Calculated properties

MnMoRuZn in F-43m by rVV10 (remark: doubtful: it includes the strain energy of another functional's geometry) -> formation energy 0.09 eV per atom